{"compound": "KTaO3", "space_group": "C2/m, No. 12", "system": "Hf(Ta), 1 in every 6 substituted", "method": "DFT-HSE06", "lattice constant a [Å]": 10.79, "lattice constant b [Å]": 3.857, "lattice constant c [Å]": 7.559, "mean distance from the doped site to its 6 nearest neighbours [Å]": 2.096, "change in volume per atom [%]": 2.056}
{"compound": "V2AgO6", "space_group": "P-1, No. 2", "system": "(100) surface plane, 3.5 Å thick film", "method": "DFT-r2SCAN", "remark": "doubtful: it includes the strain energy of another functional's geometry", "surface energy [J/m2]": 0.4}
{"compound": "HfZrMoZn", "space_group": "F-43m, No. 216", "system": "(110) surface plane, 7.0 Å thick film", "method": "PET-OMAD-S (machine-learned potential)", "surface energy [J/m2]": 1.9}
{"compound": "Ti2PtAl3", "space_group": "P63/mmc, No. 194", "method": "BLYP", "density of states within about 0.4 eV of the Fermi level [states/eV per atom]": 0.986, "spin polarisation near the Fermi level [%]": -3.05, "largest spin moment on one atom [μB]": 0.242}
{"compound": "Sn2SSe3", "space_group": "Cm", "system": "sheet, 2 layers", "method": "rVV10", "cleavage energy [J/m2]": 0.4}
{"compound": "Co2AuSn", "space_group": "Pmmm, No. 47", "system": "Ga(Co) (site 1 of 2), doped at 1 in 16, biaxially strained by +1% in the (100) plane (tetragonal {110})", "method": "SOGGA", "density of states within about 0.4 eV of the Fermi level [states/eV per atom]": 1.018, "spin polarisation near the Fermi level [%]": -29.97, "net spin moment of the cell [μB]": 6.056, "largest spin moment on one atom [μB]": 0.768}
{"compound": "TaIr3", "space_group": "R-3m", "system": "(0001) surface, 17.8 Å film", "method": "SevenNet-0 (machine-learned potential)", "surface energy [J/m2]": 1.9}
{"compound": "PtPd3Bi8", "space_group": "R-3, No. 148", "method": "r²SCAN+SOC", "density of states within about 0.4 eV of the Fermi level [states/eV per atom]": 0.444}
{"compound": "Sc2Se3", "space_group": "R-3, No. 148", "system": "neutral V(Sc) (site 2 of 3), 40-atom supercell, Sc-rich conditions", "method": "PET-OMat-S (machine-learned potential)", "defect formation energy [eV]": 6.8}
{"compound": "Ba2Se3", "space_group": "P-1, No. 2", "method": "DFT-HSE06", "volume [Å³/atom]": 34}
{"compound": "MnIr3Al2", "space_group": "P-3m1, No. 164", "system": "(10-10) surface plane, 14.7 Å thick film", "method": "DFT-HSE06", "density of states within about 0.2 eV of the Fermi level [states/eV per atom]": 0.212, "spin polarisation near the Fermi level [%]": 24.92, "largest spin moment on one atom [μB]": 4.067}
{"compound": "BaLa5S8", "space_group": "I-4, No. 82", "method": "DFT-r2SCAN", "density of states within about 0.4 eV of the Fermi level [states/eV per atom]": 0.626}
{"compound": "Pb3Zn2S5", "space_group": "C2/m, No. 12", "method": "MACE-MPA-0 (machine-learned potential)", "energy of formation [eV/atom]": -0.5}
{"compound": "NbMo2Se4Te2", "system": "Cr(Mo) (next to 6 Se) in a sheet, 1 in every 6 substituted", "method": "DFT-r2SCAN", "remark": "doubtful: the cells may differ in a second way, such as a distortion that only some of them made, so their differences needn't come from the stated change", "density of states within about 0.4 eV of the Fermi level [states/eV per atom]": 0.489}
{"compound": "Ru7IrSi8", "space_group": "Fmmm, No. 69", "method": "optB88-vdW", "remark": "doubtful", "density of states within about 0.4 eV of the Fermi level [states/eV per atom]": 0.333}
{"compound": "Y3Ru3Zn8", "space_group": "C2/m, No. 12", "method": "optB88-vdW", "density of states within about 0.4 eV of the Fermi level [states/eV per atom]": 0.620}
{"compound": "In2Ga4P5As", "space_group": "P3m1, No. 156", "system": "Cd(Ga) (site 2 of 4), 1 in every 16 substituted", "method": "DFT-r2SCAN", "lattice constant a [Å]": 3.996, "lattice constant c [Å]": 19.66, "mean distance from the doped site to its 4 nearest neighbours [Å]": 2.540, "change in volume per atom [%]": 0.805}
{"compound": "L12 TiPt3", "method": "PBEsol+SOC", "density of states within about 0.4 eV of the Fermi level [states/eV per atom]": 0.742}
{"compound": "MnZnF4", "space_group": "P21/c, No. 14", "system": "(010) surface plane, 9.6 Å thick film", "method": "SOGGA", "remark": "not the ground state", "ionization energy [eV]": 5.7}
{"compound": "Pt3Ni", "space_group": "R-3m, No. 166", "system": "(11-20) surface plane, 8.2 Å thick film", "method": "DFT-r2SCAN", "density of states within about 0.2 eV of the Fermi level [states/eV per atom]": 0.900, "spin polarisation near the Fermi level [%]": -21.98, "largest spin moment on one atom [μB]": 1.280}
{"compound": "Sc2MnPd9", "space_group": "P4/mmm", "system": "Hf substituting for Sc, 1 in 4", "method": "WC", "remark": "doubtful: it includes the strain energy of another functional's geometry", "substitution energy [eV]": -0.2}
{"compound": "Al3P2As", "space_group": "Pm", "system": "neutral P-on-Al antisite (site 3 of 6), 48-atom cell", "method": "DFT-r2SCAN", "mean outward shift of the defect site's first shell of neighbours [Å]": 0.049, "largest shift of a host atom [Å]": 0.226}
{"compound": "LiCaGaF6", "space_group": "P312, No. 149", "system": "(11-20) surface plane, 10.2 Å thick film", "method": "r²SCAN-L", "remark": "doubtful: it includes the strain energy of another functional's geometry", "surface energy [J/m2]": 0.8}
{"compound": "MgCd3S2Te2", "space_group": "Cm, No. 8", "system": "(010) surface plane, 4.3 Å thick film", "method": "DFT-r2SCAN", "electron affinity [eV]": 3.3}